Computed values

formula & case & functional & remark & out-of-plane IR intensity per cell [km/mol] \\
\hline
α-cristobalite SiO2(101) with 4.9 single silanols per nm² & band of the bend of OH bonded to Si (mixed with the Si-O stretch of OH bonded to Si; motion of the slab's own bonds; one mode per cell) at the reacting site before the step O-H* + SiH3(NiPr2) → O-SiH3* + HNiPr2, 1.6 nm² cell & PBEsol & not checked against measurements & 11 \\